Computed values

TiTa3RuCo7 in R3m, Cu substituting for Ru, 1 in 4
functional: DFT (PBEsol)
average DOS within approximately ±0.4 eV of the Fermi level: 1.394 states/eV per atom
degree of spin polarisation around E_F: -4.24 %
largest on-site spin moment: 0.318 Bohr magnetons

(101)-oriented intermetallic CaMg5La4 surface in P4/mmm, thickness t = 15.4 Å
functional: r2SCAN meta-GGA
WF: 2.95 eV

Sr2RuGa3 in P63/mmc
functional: DFT (PBEsol)
remark: without LO-TO splitting
highest Γ-point phonon frequency: 212 cm^-1

Mg2Sc2Pt3 in R-3m, neutral Sc-on-Pt antisite (14-fold site), 49-atom cell
functional: r2SCAN meta-GGA
average DOS within approximately ±0.4 eV of the Fermi level: 0.484 states/eV per atom

HgGaTeI in P3m1, two-dimensional (2D) nanosheet, 3-layer stack
functional: HSE06+D3
cleaving energy: 0.19 J/m²

hafnium titanium selenide (HfTiSe4) in C2/m
functional: optPBE-vdW
E_f: -1.25 eV per atom

Ga4Al2AsSb5 in P1, neutral Ga vacancy (site 2 of 4), 36-atom cell
functional: HSE06 hybrid DFT
calculated width of the largest electronic gap close to E_F: 0.836 eV
calculated occupied-unoccupied gap: 0.000 eV

vanadium niobium oxide (VNbO4) in I4_1/a, (001) slab, thickness t = 5.1 Å
functional: r2SCAN meta-GGA
electron affinity χ: 4.81 eV

Nb2WSiGe in Pmc2_1
functional: DFT (PBEsol)
calculated band gap: 0.00 eV

chalcopyrite CuBSe2
functional: MACE-MPA-0 (machine-learned potential)
bulk modulus B: 89 GPa

Hf2TaS4Te2 in P3m1
functional: r²SCAN+D3(BJ)
cell parameter a: 3.640 Å
lattice constant c: 18.71 Å

CoCu8 in I4/mmm, (001) surface, 7.1 Å film
functional: HSE12s
average DOS within approximately ±0.2 eV of the Fermi level: 0.274 states/eV per atom
degree of spin polarisation around E_F: 3.04 %
largest on-site spin moment: 2.014 Bohr magnetons

calcium rhodium germanide (CaRh2Ge2) in I4/mmm, (100) slab, thickness t = 8.2 Å
functional: HSE06 hybrid DFT
WF: 4.14 eV

zirconium cobalt germanide (Zr4Co7Ge6) in Im-3m, substitutional gallium impurity at the cobalt site (6-fold site), substitution level 1/14
functional: MACE-MPA-0 (machine-learned potential)
energy of substitution: 1.58 eV

hafnium zirconium vanadium nitride (Hf3Zr2V3N8) in R3m, substitutional oxygen impurity at the nitrogen site (site 5 of 8), 4.17% O substitution
functional: mBEEF
average DOS within approximately ±0.4 eV of the Fermi level: 0.449 states/eV per atom
degree of spin polarisation around E_F: 34.37 %
largest on-site spin moment: 1.970 Bohr magnetons

intermetallic Ag4Zn in C2/m, substitutional platinum impurity at the silver site, substitution level 1/24
functional: r²SCAN+SOC
remark: doubtful: it includes the strain energy of another functional's geometry
energy of substitution: -0.45 eV

CaPt3P in I4mm, neutral Ca interstitial, 25-atom cell
functional: r2SCAN meta-GGA
maximum change in position of a host atom: 1.339 Å

intermetallic Cs2SrMgBi2 in P-4m2, neutral bismuth self-interstitial, 24-atom host supercell
functional: r2SCAN meta-GGA
maximum change in position of a host atom: 1.487 Å

SbSe in C2/m, two-dimensional (2D) nanosheet, 2-layer stack
functional: DFT-LDA
average DOS within approximately ±0.2 eV of the Fermi level: 0.093 states/eV per atom

manganese indium tin oxide (MnIn2SnO6) in R3, neutral hydrogen interstitial, 40-atom cell, μ_i = μ_i(pure element)
functional: HSE06 hybrid DFT
remark: doubtful: it includes the strain energy of another functional's geometry
E_f: 1.24 eV

zinc tin antimonide (ZnSnSb2) in I-42d, substitutional phosphorus impurity at the zinc site, substitution level 1/8
functional: r2SCAN meta-GGA
calculated occupied-unoccupied gap: 0.000 eV

Al3GaGe4O14 in P1
functional: DFT (PBEsol)
hole effective mass m_h* harmonically averaged over directions: 4.589 m0
alloy formation enthalpy from the C2/c parent compounds Al2Ge2O7 and Ga2Ge2O7: 1.181 meV per atom

Cs2PdBi2 in Cmcm, (010) surface, 7.6 Å film
functional: HSE06 hybrid DFT
surface energy per unit area: 0.13 J/m²

calcium chromium hafnium oxide (CaCr2HfO6) in R3, substitutional manganese impurity at the chromium site (site 1 of 2), substitution level 1/8
functional: r²SCAN+rVV10
calculated width of the largest electronic gap close to E_F: 0.670 eV
calculated occupied-unoccupied gap: 0.538 eV